DFT results

Q: What does r2SCAN+rVV10 give for Cu3In3Ga2P2S6 [Cm, no. 8]?
A: The cell volume per atom is 20.7 Å^3/atom.

Task: estimate the r²SCAN result for a (401)-oriented surface of NiTi6N7 [C2/m, no. 12].
Answer: WF 3.15 eV

Task: estimate the r2SCAN+rVV10 result for Ru3S5F2 [Pca21].
Answer: cell volume per atom 14.6 Å^3/atom

Q: What does r²SCAN give for InTi4N5 [R-3m]?
A: The E_form is -1.45 eV per atom.